Formula	Space group	Functional	Computed E_gap [eV]
Li₃LaN₂	P3̄m1	HSE06	2.32
Sr₂RuMoO₈	I4̄	HSE06	2.48
Ag₂HgSnTeS₃	Cm	HSE06+D3	0.75
LiMg7Sn3VO16	P2	HSE06	3.47